{"compound": "R3m-phase InGaZnO4 doped on the Zn site at B/(B + Zn) = 25 at.% (3.1×10²¹ B atoms/cm³)", "system": "crystalline, Ga and Zn in distinct layers, ordered neutral dopants, lattice constants fixed at pristine r2SCAN values, dopant site symmetry m, SOC neglected", "method": "HSE06 on r2SCAN geometries", "remark": "not checked against measurements; the host is distorted throughout the cell; another form is close in energy, and other methods may prefer it; the valence band edge is ill-defined", "E_v(doped) − E_v(undoped) for the lowest sublevel of the split edge [eV]": -0.330, "spectral weight in the lowest-energy level arising from valence band edge splitting [%]": 7, "change in energy with doping of the next-to-lowest level arising from valence band edge splitting [eV]": 0.033, "second-lowest-sublevel spectral weight of the split valence band edge E_v [%]": 35}
{"compound": "Si (Fd-3m) with Zn on 3.12% of the Si sites (1.5×10²¹ cm⁻³)", "system": "periodic array of neutral dopants, at the undoped r2SCAN lattice, no spin-orbit coupling", "method": "LAK on r2SCAN geometries", "remark": "not checked against measurements", "E_v(doped) − E_v(undoped) for the lowest sublevel of the split edge [eV]": -0.671, "spectral weight in the lowest-energy level arising from valence band edge splitting [%]": 23, "change in energy with doping of the next-to-lowest level arising from valence band edge splitting [eV]": 0.488, "second-lowest-sublevel spectral weight of the split valence band edge E_v [%]": 75}
{"compound": "4H-SiC (P63mc) doped with 3.8×10²⁰ cm⁻³ Sb (0.781% of the C sublattice)", "system": "periodic neutral impurity centers of 3m symmetry, hexagonal site with a first shell of 4 Si, pristine r2SCAN lattice vectors, non-SOC calculation", "method": "TASK on r2SCAN geometries", "remark": "not checked against measurements; another form is close in energy, and other methods may prefer it; the valence band edge is ill-defined", "E_v(doped) − E_v(undoped) for the lowest sublevel of the split edge [eV]": -0.065, "spectral weight in the lowest-energy level arising from valence band edge splitting [%]": 65, "change in energy with doping of the next-to-lowest level arising from valence band edge splitting [eV]": 0.319, "second-lowest-sublevel spectral weight of the split valence band edge E_v [%]": 27}
{"compound": "AlP (F-43m) with Ge on 6.25% of the P sites (1.5×10²¹ cm⁻³)", "system": "periodic array of neutral dopants, at the undoped r2SCAN lattice, no spin-orbit coupling", "method": "LAK on r2SCAN geometries", "remark": "not checked against measurements; its carriers are neither clearly free nor bound; the valence band edge is ill-defined", "E_v(doped) − E_v(undoped) for the lowest sublevel of the split edge [eV]": -0.368, "spectral weight in the lowest-energy level arising from valence band edge splitting [%]": 37, "change in energy with doping of the next-to-lowest level arising from valence band edge splitting [eV]": 0.498, "second-lowest-sublevel spectral weight of the split valence band edge E_v [%]": 61}
{"compound": "F-43m BAs containing 5.7×10²⁰ cm⁻³ of Mg_B defects (1.56% of B sites)", "system": "periodic neutral impurities, r2SCAN lattice of the undoped host, spin-orbit coupling neglected", "method": "DFT-r2SCAN", "remark": "not checked against measurements", "E_v(doped) − E_v(undoped) for the lowest sublevel of the split edge [eV]": -0.534, "spectral weight in the lowest-energy level arising from valence band edge splitting [%]": 19, "change in energy with doping of the next-to-lowest level arising from valence band edge splitting [eV]": 0.177, "second-lowest-sublevel spectral weight of the split valence band edge E_v [%]": 78}
{"compound": "ZnO:As (P63mc, [As] = 2.6×10²¹ cm⁻³, 6.25% of Zn sites)", "system": "neutral dopants in periodic images, cell of undoped host at r2SCAN, C_s, no SOC", "method": "TASK on r2SCAN geometries", "remark": "not checked against measurements", "E_v(doped) − E_v(undoped) for the lowest sublevel of the split edge [eV]": -0.090, "spectral weight in the lowest-energy level arising from valence band edge splitting [%]": 13, "change in energy with doping of the next-to-lowest level arising from valence band edge splitting [eV]": 0.009, "second-lowest-sublevel spectral weight of the split valence band edge E_v [%]": 52}
{"compound": "O-doped Si (Fd-3m, 7.7×10²⁰ cm⁻³, 1.56 at.% substitutional O)", "system": "periodic dopants (q = 0, site sym. mm2), undoped r2SCAN cell, w/o SOC", "method": "DFT-r2SCAN", "remark": "not checked against measurements", "E_v(doped) − E_v(undoped) for the lowest sublevel of the split edge [eV]": -0.156, "spectral weight in the lowest-energy level arising from valence band edge splitting [%]": 51, "change in energy with doping of the next-to-lowest level arising from valence band edge splitting [eV]": 0.025, "second-lowest-sublevel spectral weight of the split valence band edge E_v [%]": 30, "shift on doping of the third-lowest level of the split valence band edge [eV]": 0.738, "share of spectral weight in the third-lowest sublevel of the split VBM [%]": 10}
{"compound": "2H-MoS2 (P63/mmc) with Ge on 2.08% of the S sites (7.7×10²⁰ cm⁻³)", "system": "bulk layered crystal, periodic array of neutral dopants, at the undoped r2SCAN+rVV10 lattice, no spin-orbit coupling", "method": "r2SCAN on r2SCAN+rVV10 geometries", "remark": "not checked against measurements; the valence band edge is ill-defined", "E_v(doped) − E_v(undoped) for the lowest sublevel of the split edge [eV]": -0.231, "spectral weight in the lowest-energy level arising from valence band edge splitting [%]": 40, "change in energy with doping of the next-to-lowest level arising from valence band edge splitting [eV]": 0.289, "second-lowest-sublevel spectral weight of the split valence band edge E_v [%]": 57}
{"compound": "4H-SiC (P63mc) doped with 7.6×10²⁰ cm⁻³ Tl (1.56% of the C sublattice)", "system": "periodic neutral impurity centers of 3m symmetry, hexagonal site with a first shell of 4 Si, pristine r2SCAN lattice vectors, non-SOC calculation", "method": "LAK on r2SCAN geometries", "remark": "not checked against measurements; another form is close in energy, and other methods may prefer it", "ΔE_VBM (doped − undoped, lowest sublevel, maj. spin) [eV]": -0.119, "spectral weight of the lowest level of the split valence band edge (majority spin) [%]": 86, "ΔE_VBM (doped − undoped, 2nd-lowest sublevel, maj. spin) [eV]": 1.590, "VBM spectral weight in the second lowest of its split levels (majority spin) [%]": 9}
{"compound": "2H-MoS2 (P63/mmc) with N on 2.08% of the S sites (7.7×10²⁰ cm⁻³)", "system": "bulk layered crystal, periodic array of neutral dopants, at the undoped r2SCAN+rVV10 lattice, no spin-orbit coupling", "method": "HSE06 on r2SCAN+rVV10 geometries", "remark": "not checked against measurements; its carriers are neither clearly free nor bound; the valence band edge is ill-defined", "E_v(doped) − E_v(undoped) for the lowest sublevel of the split edge [eV]": -0.615, "spectral weight in the lowest-energy level arising from valence band edge splitting [%]": 19, "change in energy with doping of the next-to-lowest level arising from valence band edge splitting [eV]": 0.264, "second-lowest-sublevel spectral weight of the split valence band edge E_v [%]": 77}
{"compound": "F-43m phase of BAs with O-for-As substitution at 3.12% of the As positions (doping level 1.1×10²¹ cm⁻³)", "system": "periodic dopants (q = 0, site sym. mm2), undoped r2SCAN cell, w/o SOC", "method": "DFT-r2SCAN", "remark": "not checked against measurements; another form is close in energy, and other methods may prefer it", "ΔE_VBM (doped − undoped, lowest sublevel, maj. spin) [eV]": -0.200, "spectral weight of the lowest level of the split valence band edge (majority spin) [%]": 49, "ΔE_VBM (doped − undoped, 2nd-lowest sublevel, maj. spin) [eV]": 0.117, "VBM spectral weight in the second lowest of its split levels (majority spin) [%]": 25, "doping-induced shift of the third-lowest split valence-band-edge level (majority spin) [eV]": 0.756, "percentage spectral weight of the third-lowest split VBM level, majority-spin channel [%]": 12}
{"compound": "4H-SiC (P63mc) doped with 7.6×10²⁰ cm⁻³ Be (1.56% of the C sublattice)", "system": "ordered neutral k-site dopants, 4 Si neighbors, undoped-host lattice (r2SCAN), site sym. 3m, w/o SOC", "method": "LAK on r2SCAN geometries", "remark": "not checked against measurements; another form is close in energy, and other methods may prefer it; the valence band edge is ill-defined", "ΔE_VBM (doped − undoped, lowest sublevel, maj. spin) [eV]": -0.133, "spectral weight of the lowest level of the split valence band edge (majority spin) [%]": 71, "ΔE_VBM (doped − undoped, 2nd-lowest sublevel, maj. spin) [eV]": 0.618, "VBM spectral weight in the second lowest of its split levels (majority spin) [%]": 26}